Simulation summary

[DFT (PBEsol)] Cu2MgSnS2Se2 (space group C2, monoclinic): shear modulus (Hill average) = 22.31 GPa, Young's modulus (Hill average) = 60.21 GPa, Poisson's ratio (Hill average) = 0.350, longitudinal speed of sound in a polycrystal = 4.542 km/s, transverse speed of sound in a polycrystal = 2.184 km/s, elastic Debye temperature = 261.5 K